Simulation summary

Task: estimate the B3PW91 result for Ba3Hf2O7 (space group I4/mmm) (+1.5% biaxial strain in the (100) plane, other dimensions held).
Answer: calculated smallest direct gap 5.556 eV

Q: What does r2SCAN0 give for Cs2SiP2 (space group Ibam, No. 72)?
A: The calculated band gap is 2.90 eV.

Q: What does SevenNet-l3i5 (machine-learned potential) give for BaLaNi2Bi2 (space group P-3m1, No. 164)?
A: The G_Hill is 16.39 GPa, the VRH Young's modulus is 44.63 GPa, the stiffness matrix element C11 is 94.45 GPa, the stiffness matrix element C12 is 65.14 GPa, the stiffness matrix element C13 is 34.18 GPa and the stiffness matrix element C33 is 58.98 GPa.

Task: estimate the r2SCAN+rVV10 result for NbWSSe3 (space group P3m1) (-1.6% biaxial strain in the (0001) plane).
Answer: density of states within about 0.2 eV of the Fermi energy 0.490 states/eV per atom

Q: What does TM give for sodium yttrium oxide (NaYO2) (space group P63/mmc, No. 194) (ε = +2% along [11-20], all other strain components zero)?
A: The calculated band gap is 3.69 eV.

Task: estimate the WC result for HfTi2 (space group P-62m, No. 189).
Answer: density of states within about 0.2 eV of the Fermi energy 0.977 states/eV per atom

Q: What does rVV10 give for SnSeTe (space group P-3m1, No. 164) (-1.5% (0001) biaxial strain)?
A: The density of states within about 0.2 eV of the Fermi energy is 0.644 states/eV per atom, the E(ε) − E(0) is 1.226 meV atom⁻¹ and the mean in-plane stress σ_∥ (positive = tensile) is -0.431 GPa.

Task: estimate the N12 result for Sr3Sc2O5Te (space group P4/mmm) (remark: doubtful).
Answer: direction-averaged hole mass m_h (harmonic mean) 0.623 m_0

Task: estimate the PBEsol+DMFT result for Ti3S2Se4 (space group P-3m1, No. 164).
Answer: maximum PM-phase persistent d-shell moment 0.000 μB, largest equal-time local magnetic moment of any d shell 1.477 μB and effective mass enhancement 1.052

Task: estimate the r2SCAN result for AlSbF6 (space group C2/m, No. 12) (remark: without LO-TO splitting).
Answer: ω_max(Γ) 614 cm-1

Task: estimate the HSE06 result for hexagonal close-packed aluminum (+1.2% shear deformation between [1-100] and [0001]).
Answer: calculated band gap 0.00 eV
As measured, unstrained Al (Fm-3m) has a band gap of 0 eV (a metal, no gap).

Q: What does PBEsol give for Zn2SeTe (space group Pmmn, No. 59)?
A: The enthalpy of formation is -0.27 eV atom⁻¹.

Task: estimate the MACE-MPA-0 (machine-learned potential) result for SrCu2O3 (space group Pmmn) (-1.5% uniaxial strain along [001], other dimensions held) (remark: doubtful: the result may have an error that comes from the set-up or the analysis).
Answer: minimum optical phonon frequency ω_min at the Γ point (imaginary modes negative) 94.65 cm-1

Q: What does LDA give for wurtzite-stannite MgCu2SiS4 (+1% (001) biaxial strain)?
A: The E(ε) − E(0) is 1.652 meV atom⁻¹ and the mean in-plane stress σ_∥ (positive = tensile) is 1.476 GPa.

Q: What does HSE06 give for LiGaSeS (space group I212121, No. 24) (remark: doubtful: it includes the strain energy of another functional's geometry)?
A: The mixing energy relative to LiGaS2 and LiGaSe2 in the I-42d structure is 5.418 meV atom⁻¹.

Task: estimate the LDA result for In5PSb4 (space group I-4, No. 82).
Answer: enthalpy of formation -0.11 eV atom⁻¹

Q: What does PBEsol give for Pb2CdS2Se (space group Cm, No. 8) (+1% (001) biaxial strain)?
A: The E(ε) − E(0) is 1.185 meV atom⁻¹ and the mean in-plane stress σ_∥ (positive = tensile) is 0.736 GPa.

Task: estimate the PBEsol result for Ba2LaAuO6 (space group Fm-3m, No. 225).
Answer: ν (Hill average) 0.322, longitudinal acoustic velocity (polycrystalline average) 5.201 km s⁻¹, isotropic aggregate V_S 2.666 km s⁻¹ and Debye characteristic temperature from elastic data 356.1 K

Q: What does LDA give for ZrIrSi (space group Pnma, No. 62)?
A: The mean atomic volume is 15.5 Å^3/atom.

Task: estimate the r2SCAN result for sodium peroxide (NaO) (space group P63/mmc, No. 194).
Answer: minimum optical phonon frequency ω_min at the Γ point (imaginary modes negative) 106.8 cm-1, orientationally averaged electronic relative permittivity ε_r,∞ 2.467, zero-frequency electronic refractive index (directional average) 1.571 and optical birefringence (extraordinary minus ordinary) 0.189

Task: estimate the r2SCAN result for KTaF6 (space group Fm-3m) (on the lattice of RbTaF6).
Answer: static ε_r 4.2

Q: What does PBEsol give for HgGaAlTe4 (space group I-4, No. 82)?
A: The mean atomic volume is 31.5 Å^3/atom.

Q: What does PBEsol give for Mg4HgSTe4 (space group R3m) (on the lattice of Cd4HgSTe4)?
A: The minimum optical phonon frequency ω_min at the Γ point (imaginary modes negative) is 20.02 cm-1.

Q: What does SOGGA11 give for IrCoCuAl (space group F-43m, No. 216)?
A: The K_0 is 186 GPa.

Q: What does AM05 give for rhombohedral BiFeO3 (space group R3c)?
A: The largest atomic spin magnetic moment is 3.642 μB.
Measurements on BiFeO3 (R3c) find an ordered moment of 3.8 μB (for Fe, approximate).

Task: estimate the GW (G₀W₀@HSE06) result for ZnHgC4N4Se3S (space group P1).
Answer: calculated smallest direct gap 4.930 eV

Task: estimate the PBEsol+SOC result for Sc2NbVO7 (space group Cm, No. 8).
Answer: total magnetic moment per atom 0.18 Bohr magnetons per atom

Task: estimate the PBEsol result for Heusler HfNi2Al (space group Fm-3m, No. 225).
Answer: density of states within about 0.2 eV of the Fermi energy 0.709 states/eV per atom, ⟨v_F⟩ 3.821 10⁵ m/s, Drude plasma energy ħω_p averaged over directions 4.717 eV and ρ × λ (directional average) 9.467 10⁻¹⁶ Ω m²

Task: estimate the r2SCAN result for Ba2YAg5S6 (space group C2/m, No. 12).
Answer: enthalpy of formation -1.26 eV atom⁻¹

Q: What does PBEsol give for Au2LiZn4 (space group R-3m, No. 166)?
A: The minimum optical phonon frequency ω_min at the Γ point (imaginary modes negative) is 42.37 cm-1, the phonon-limited in-plane resistivity ρ_ab at room temperature is 7.237 μΩ cm, the phonon contribution to the c-axis resistivity at room temperature is 17.09 μΩ cm, the λ_e-ph is 0.459 and the electron mean free path at room temperature is 12.36 nm.

Q: What does DD-RSH-CAM give for Y5InN6 (space group P2/m, No. 10) (+1.6% (010) biaxial strain)?
A: The calculated band gap is 1.73 eV.

Task: estimate the r2SCAN result for Cd7Se6Te (space group R3m, No. 160).
Answer: direction-averaged hole mass m_h (harmonic mean) 0.308 m_0